Simulation summary

Nb2N in I4_1/amd, #141 was studied in r2SCAN, where its energy of formation equals -0.95 eV per atom. In the lab, Nb2N (phase not stated) shows a formation enthalpy of -248.6 kJ/mol, or -0.8589 eV/atom (298 K).
Within PBEsol, AgSnSb in P213 is found to have an energy of formation of 0.09 eV per atom.
Within r2SCAN+rVV10, Zn3PI3 in Pm is found to have an energy of formation of -0.54 eV per atom.
Within r2SCAN, AgAuI2 in P-4m2, #115 is found to have an energy of formation of -0.10 eV per atom.
Cs3VO3Se in R3c, #161 was studied in r2SCAN+rVV10, where its energy of formation equals -2.17 eV per atom.
Within r2SCAN, BeTiO3 in Pmc2_1, #26 is found to have an energy of formation of -3.09 eV per atom.
Within r2SCAN, Cs2CdTiSe4 in Fddd, #70 is found to have an energy of formation of -1.34 eV per atom.
LiTlHPO3 in P31c, #159 was studied in r2SCAN+rVV10, where its energy of formation equals -1.76 eV per atom.